Simulation summary

- PdBaS$_{2}$ [Cmcm], S-site vacancy (VS): r²SCAN+rVV10 with HSE06 band edges (remark: further charges may be stable) E(+/0) - E$_{VBM}$ 0.56 eV, E$_{CBM}$ - E(+/0) 0.63 eV
- Ir2Zn2B [Cmcm], (010) surface, ending in 2 Zn over Zn: DFT (r2SCAN) azimuthally averaged tensile surface stress 1.3 N/m
- hexagonal WO3 [P6/mmm]: DFT (r2SCAN) ΔE$_{f}$ -2.27 eV per atom [measured: WO3 (yellow, P21/c): formation enthalpy = -200.8 kcal/mol (298 K)]
- Al$_{3}$InN$_{4}$ [Cm], (001)-oriented surface, Al termination above N and N, from the bulk band edges: hybrid DFT (HSE06) E$_{vac}$ − E$_{VBM}$ 5.94 eV
- LaPdIn4 [Cmcm], (112) surface, ending in In over Pd: DFT (r2SCAN) azimuthally averaged tensile surface stress 1.2 N/m
- HfBaN$_{2}$ [P4/nmm], interstitial Ba ($\mathrm{Ba_{i}}$): r²SCAN with HSE06 band edges (remark: further charges may be stable) E(2+/+) - E$_{VBM}$ 2.26 eV, E$_{CBM}$ - E(2+/+) 0.02 eV, E(+/0) - E$_{VBM}$ 2.28 eV, E$_{CBM}$ - E(+/0) 0.01 eV
- SnBi$_{4}$S$_{7}$ [P$\bar{3}$m1], (0001)-oriented surface, S termination above Bi, S and Sn, from the bulk band edges: hybrid DFT (HSE06) electron affinity (EA) 5.23 eV
- Be$_{2}$BaSi$_{2}$O$_{7}$ [Pmn2$_{1}$], H interstitial ($\mathrm{H_{i}}$): r²SCAN with HSE06 band edges E(+/-) - E$_{VBM}$ 4.78 eV, E$_{CBM}$ - E(+/-) 2.86 eV
- zinc tin antimonide [I$\bar{4}$2d], Sb on the Sn site (SbSn): r²SCAN+rVV10 with HSE06 band edges ZPL for capture of a valence-band hole (initial charge state 0) 0.38 eV, Franck–Condon shift for hole capture at charge 0 0.06 eV, peak photon energy emitted if hole capture by the 0 charge state is radiative 0.33 eV, full width at half maximum of the emission band at room temperature for hole capture at charge 0 0.13 eV
- Mo$_{4}$Y$_{2}$O$_{15}$ [P2$_{1}$/c]: DFT (r2SCAN) ΔE$_{f}$ -2.61 eV per atom
- rock-salt TiN [Fm-3m], dilute Si solute: DFT (r2SCAN) (remark: it replaces Ti; with a chemical potential of -2.86 eV for the replaced atom) solution energy referenced to the solute's elemental chemical potential 1.00 eV
- LiSrP3O9 [P-1], (001) surface, ending in O over P, O, O and 2 O, from the bulk band edges: hybrid DFT (HSE06) electron affinity (EA) 3.25 eV
- Ag2SnTeSe2 [Cmc21], Te on Se's site, in the growth that favours it most: r²SCAN+rVV10 with HSE06 band edges formation energy in the 0 charge state with the Fermi level at the valence band maximum -0.01 eV, formation energy in the -2 charge state with the Fermi level at the valence band maximum 2.33 eV
- AlNb$_{3}$C [Cmcm], (130)-oriented surface, Al termination above 3 Nb: DFT (r2SCAN) work function φ 4.41 eV
- Zn$_{2}$Ba$_{3}$As$_{4}$ [C2/m], (001)-oriented surface, Ba termination above As: r²SCAN+rVV10 azimuthally averaged tensile surface stress -0.4 N/m
- chalcopyrite Ga$_{2}$SbAs, Tb-for-Ga substitution (TbGa), at the chemical potential limit most favorable to the defect: r²SCAN+rVV10 with HSE06 band edges E$_{form}$ (E$_{F}$ at midgap) 2.38 eV